Calculated properties

crystal  space group  system  theory  calculated bandgap energy [eV]  experiment
Pd2Pt3Ag4  Fmm2  -  LAK  0.00  -
SnO  Pmn21  +1.5% shear strain between [100] and [010]  HLE16  2.22  unstrained SnO (P4/nmm): band gap 0.7 eV
Sr2BeN2  I4/mmm  -  PBE0-1/3  3.10  -
BaPdO3  P63mc  -  PBEsol+DMFT  2.67  -
Cu2In  C2/c  +2.4% biaxial strain in the (010) plane  HSE  0.00  -
Cd2NH  R-3m  on the lattice of Ca2NH  vdW-DF3-opt1  0.00  -
TiCoSi  P-62m  +2.4% uniaxial strain along [11-20]  DFT-LDA  0.00  -
BaHfP2O8  C2/m  +1.5% uniaxial strain along [001], other dimensions held  GGA-PBEsol  4.94  -
CSe2  Cmce  at 3 GPa  HISS  2.36  -
KSr2Ca3  P4/mmm  -  HSE  0.00  -
BaSiSe3  C2/m  -  r2SCANh  3.17  -
PbSc2GeO6  R3  -  optB88-vdW  2.39  -
LaCN2Br  P21/m  -  GGA-PBEsol  3.21  -
Ag2CaSiTe4  I-42m  -  HSE  1.95  -
BaSrCd4Ag2Zn2  Amm2  -  HISS  0.00  -
CsLiTe  P4/nmm  -  LC-ωPBE  7.55  -
ZnCdTe2  P-4m2  -  HSE  1.76  -
ZrRhPdAu  Pmmm  +0.8% uniaxial strain along [010]  GGA-PBEsol  0.00  -
Pb5HgSe6  C2/m  -  HSE  0.64  -
Mg3Cd3S4Te2  P3m1  -  HSE  1.36  -
Li3HF2  C2/c  -  DFT-LDA  6.10  -
Zr6PtSb2  P-62m  -  OFR2  0.00  -
CaRuRhP2  I-4m2  -  HSE  0.00  -
K2PdH6  Fm-3m  -  sX-LDA  3.63  -